Calculated properties

Formula, Space group, Method, States at the Fermi level per eV per atom of its element (V 3d), States at the Fermi level per eV per atom of its element (Rh 4d), States at the Fermi level per eV per atom of its element (Zn 3d), States at the Fermi level per eV per atom of its element (Sn 5s), States at the Fermi level per eV per atom of its element (Sn 5p)
VRh4Zn2Sn, "P4/mmm, tetragonal", r²SCAN, 0.75, 0.26, 0.004, 0.011, 0.092